Calculated properties

Experiment gives HfO2 (P21/c) a highest zone-centre phonon of 774 cm⁻¹ (monoclinic, highest Raman-active mode, Raman spectroscopy). r²SCAN, harmonic gives monoclinic HfO2 a lowest optical phonon frequency ω_opt(Γ) in r2SCAN (< 0 if imaginary) of 112 cm^-1, a max. phonon frequency at q = 0 (r2SCAN, without NAC) of 770 cm^-1, a softest cell-doubling zone-boundary phonon in r2SCAN (imaginary frequencies given as negative) of 78 cm^-1, a largest-magnitude imaginary frequency in the r2SCAN phonon spectrum (shown as negative, 0 if none) of 0 cm^-1, a highest phonon frequency calculated with r2SCAN of 803 cm^-1 and a ⟨ω_ph⟩ (r2SCAN) of 368 cm^-1.